## Na3Np2TaN6 (C2/m)
DFT-r2SCAN results
electron density of states mass: 1.7 m_e
effective density of conduction states at 300 K: 5.4e+19 per cm³
distance to the next conduction band of its spin: 0.18 eV
distance to the conduction bottom of the other spin: 0.64 eV
hole mass: 3.7 m_e
hole density of states mass: 4.6 m_e

## Li8N2Po (I41md)
DFT-r2SCAN results
electron density of states mass: 0.27 m_e
effective density of conduction states at 300 K: 3.5e+18 per cm³
distance to the next conduction band: 0.97 eV
hole mass: 1.9 m_e
hole density of states mass: 3.0 m_e
effective density of valence states at 300 K: 1.3e+20 per cm³

## Li2CrVO4 (P2/m)
r2SCAN+U results
electron density of states mass: 2.1 m_e
effective density of conduction states at 300 K: 7.7e+19 per cm³
distance to the next conduction band of its spin: 1.58 eV
distance to the conduction bottom of the other spin: 0.95 eV
hole mass: 3.0 m_e
hole density of states mass: 2.3 m_e

## CsFe(SeO4)2 (P-3m1)
r2SCAN+U results
electron density of states mass: 6.0 m_e
effective density of conduction states at 300 K: 3.7e+20 per cm³
distance to the next conduction band of its spin: 0.13 eV
hole mass: 6.8 m_e
hole density of states mass: 10 m_e
effective density of valence states at 300 K: 8.2e+20 per cm³

## LiBaInSb2 (I-4m2)
r2SCAN+rVV10 results
electron density of states mass: 0.69 m_e
effective density of conduction states at 300 K: 1.4e+19 per cm³
distance to the next conduction band: 0.34 eV
hole mass: 0.14 m_e
hole density of states mass: 0.42 m_e
effective density of valence states at 300 K: 6.7e+18 per cm³

## Fr2GeCl4 (I4/mmm)
r2SCAN+rVV10 results
electron density of states mass: 1.0 m_e
effective density of conduction states at 300 K: 2.7e+19 per cm³
distance to the next conduction band: 0.00 eV
hole mass: 0.23 m_e
hole density of states mass: 0.77 m_e
effective density of valence states at 300 K: 1.7e+19 per cm³

## GdYZn2As2O2 (P4mm)
DFT-r2SCAN results
electron density of states mass: 0.53 m_e
effective density of conduction states at 300 K: 9.6e+18 per cm³
distance to the next conduction band of its spin: 0.02 eV
hole mass: 0.41 m_e
hole density of states mass: 2.6 m_e
effective density of valence states at 300 K: 1.1e+20 per cm³

## CsNH2SO3 (P21/c)
DFT-r2SCAN results
electron density of states mass: 0.49 m_e
effective density of conduction states at 300 K: 8.6e+18 per cm³
distance to the next conduction band: 1.34 eV
hole mass: 9.7 m_e
hole density of states mass: 8.7 m_e
effective density of valence states at 300 K: 6.5e+20 per cm³

## Na2SrSnS4 (R3c)
DFT-r2SCAN results
electron density of states mass: 0.43 m_e
effective density of conduction states at 300 K: 7.1e+18 per cm³
distance to the next conduction band: 0.45 eV
hole mass: 4.6 m_e
hole density of states mass: 5.4 m_e
effective density of valence states at 300 K: 3.1e+20 per cm³

## KNbB2O6 (Pmn21)
DFT-r2SCAN results
electron density of states mass: 1.7 m_e
effective density of conduction states at 300 K: 5.7e+19 per cm³
distance to the next conduction band: 0.16 eV
hole mass: 2.3 m_e
hole density of states mass: 5.8 m_e
effective density of valence states at 300 K: 3.5e+20 per cm³

## WF5 (C2/c)
r2SCAN+U+rVV10 results
electron density of states mass: 11 m_e
effective density of conduction states at 300 K: 9.4e+20 per cm³
distance to the next conduction band of its spin: 0.49 eV
distance to the conduction bottom of the other spin: 0.48 eV
hole mass: 7.3 m_e
hole density of states mass: 8.0 m_e

## LiCm5S8 (I-4)
DFT-r2SCAN results
electron density of states mass: 0.48 m_e
effective density of conduction states at 300 K: 8.5e+18 per cm³
distance to the next conduction band of its spin: 0.31 eV
distance to the conduction bottom of the other spin: 0.11 eV
hole mass: 0.56 m_e
hole density of states mass: 0.63 m_e

## CaV2O6 (C222)
DFT-r2SCAN results
electron density of states mass: 4.0 m_e
effective density of conduction states at 300 K: 2e+20 per cm³
distance to the next conduction band: 0.05 eV
hole mass: 4.4 m_e
hole density of states mass: 7.6 m_e
effective density of valence states at 300 K: 5.3e+20 per cm³

## Sr6Au(CN2)2N3 (P21212)
DFT-r2SCAN results
electron density of states mass: 1.2 m_e
effective density of conduction states at 300 K: 3.3e+19 per cm³
distance to the next conduction band: 0.00 eV
hole mass: 8.6 m_e
hole density of states mass: 10 m_e
effective density of valence states at 300 K: 8.1e+20 per cm³

## weberite-type Gd3NbO7 (Cmcm)
DFT-r2SCAN results
electron density of states mass: 2.1 m_e
effective density of conduction states at 300 K: 7.4e+19 per cm³
distance to the next conduction band of its spin: 0.33 eV
distance to the conduction bottom of the other spin: 0.10 eV
hole mass: 1.9 m_e
hole density of states mass: 1.3 m_e

## GdInI (P-3m1)
r2SCAN+rVV10 results
electron density of states mass: 1.5 m_e
effective density of conduction states at 300 K: 4.5e+19 per cm³
distance to the next conduction band of its spin: 0.11 eV
hole mass: 0.87 m_e
hole density of states mass: 1.1 m_e
effective density of valence states at 300 K: 3e+19 per cm³